amorphous InGaZnO$_4$ with a low mass density of 5.53 g cm⁻³, In atom (bonded to 5 O at 2.05 to 2.43 Å), defect-free, quenched sample 4 / r²SCAN (remark: such values missed their lab check, which had only other elements; a learned potential made the glass) / ¹¹⁵In C_Q: -209 MHz / EFG asymmetry parameter η: 0.50